a-InGaZnO<sub>4</sub>, Zn atom (bonded to 4 O; 3.46 Å from the defect) at an O vacancy holding one H (charge -1; as H on metal; the missing O was bonded to 2 In, 1 Ga and 1 Zn; nearest metals In at 2.1 Å, Ga at 2.1 Å, Zn at 2.2 Å, In at 2.3 Å and Zn at 3.3 Å) by HSE06 on r2SCAN geometries (remark: such values missed their lab check; a learned potential made the glass; it may ionize in a larger cell; metals trap two of the electrons, and in HSE06 such forms are almost never as stable as charge +1) => QCC C_Q for Zn-67 20.3 MHz